Ni$_{6}$PdPt$_{3}$ [P2$_{1}$/m] by r2SCAN => density of electronic states at ε$_{F}$ 0.90 per eV per atom
CaY$_{3}$Pt$_{4}$ [Pm] by r2SCAN => density of electronic states at ε$_{F}$ 0.51 per eV per atom
MgAg$_{6}$Zn$_{2}$ [C2/c] by r2SCAN => density of electronic states at ε$_{F}$ 0.26 per eV per atom
Rh4Ir4Pt [I4/mmm] by r2SCAN => density of electronic states at ε$_{F}$ 1.15 per eV per atom